| Crystal | Symmetry | System | Theory | Remark | Result |
|---|---|---|---|---|---|
| baddeleyite-type HfO2 | - | Mo_i center | DD-RSH-CAM | a lower state may be missing; less sure for a partly filled d or f shell; this method missed its lab check | (5+/4+) transition level above the valence band 1.77 eV; (5+/4+) transition level below the conduction band 5.01 eV; (4+/3+) transition level above the valence band 2.63 eV; (4+/3+) transition level below the conduction band 4.15 eV; (3+/2+) triple donor level above the valence band 3.34 eV; (3+/2+) triple donor level below the conduction band 3.44 eV |
| ZrN | No. 225 | Zn_Zr center, chemical potentials bounded by the elemental phases or spontaneous vacancy formation, competing compounds not considered | RPBE on r2SCAN geometries | not checked against measurements | solution energy of Zn under Zr-rich conditions, relative to bulk Zn 3.19 eV; solution energy of Zn under N-rich conditions, relative to bulk Zn 1.22 eV |
| gaseous GaMe(SH) | - | name: methyl(sulfanyl)gallium | PBE0-D3(BJ)//ωB97X-D3(BJ) | not checked against measurements | vertical IE 7.65 eV; adiabatic ionization energy 6.62 eV; EA_v 1.08 eV; adiabatic electron affinity 1.57 eV; negative-ion vertical detachment energy 1.90 eV |
| the gas-phase dissociation MoMeCl4 → MoCl4 + CH3 | - | - | ωB97M-V//ωB97X-D3(BJ) | not checked against measurements | bond strength (BDE, 0 K) 0.92 eV |
| bare Mo(110) | - | full inhibitor layer of 3-hexyne (bound by hexyne → C6H9* + ½ H2), 1.54 nm² cell, 3.3 molecules per nm² | r2SCAN+rVV10 | - | Φ 3.37 eV |
| adsorbate-free InP(110) | - | etch step *In + *PH2 + HCl(g) → *In-Cl + PH3(g) (HCl turning PH2 into PH3; once the site has reacted with 2 HCl), in-plane supercell area: 1.47 nm2 | rev-vdW-DF2//r2SCAN+rVV10 | not checked against measurements; the reference surface relaxed to a lower form | adsorption energy of the unreacted molecule (negative = exothermic) -0.64 eV; reaction energy ΔE = E(separated products) − E(separated reactants) -0.22 eV; overall reaction energy at the most favorable site found, separated reactants to separated products -0.52 eV; energy of reaction from the isolated reactants to the adsorbed products, without desorption -0.28 eV |
| Nb3Se4 | P63/m | r2SCAN structure | DFT (PBEsol) | - | G/A (ballistic) across (0001) 0.291 ×10¹⁵ S/m²; G/A (ballistic) across (10-10) 0.0655 ×10¹⁵ S/m²; G/A (ballistic) across (11-20) 0.0646 ×10¹⁵ S/m²; G/A (ballistic) across (10-11) 0.271 ×10¹⁵ S/m² |
| a-TiO2 (4.1 OH/nm²) | - | reaction O-H* + Ru(EtCp)2 → O-Ru(EtCp)* + EtCpH (Ru(EtCp)2 = bis(ethylcyclopentadienyl)ruthenium) at a full inhibitor layer of (dimethylamino)trimethylsilane (bound by SiMe3(NMe2) + H* → SiC3H9* + C2H7N; 3.4 per nm²), less one molecule per cell,, 10 Pa gas pressure, 1.46 nm² cell | transition-state theory on r2SCAN+rVV10 | not checked against measurements; one patch of a glass that a learned potential made; with estimated vibrations | Arrhenius activation energy Ea with the adsorbed state as initial state, T = 250 °C 2.03 eV; log10 of the prefactor of the reaction from the adsorbed state in s⁻¹ at 250 °C 12.7; log10 of the first-order rate constant for reaction of the adsorbed species, in s⁻¹, at 250 °C -6.8; common logarithm of the rate coefficient for the reverse process (per second) at 250 °C 3.5; −kB d ln k_des/d(1/T) of the gaseous product at 250 °C 1.16 eV; log₁₀ of the Arrhenius prefactor for desorption of the gaseous reaction product, in s⁻¹, at 250 °C 18.3 |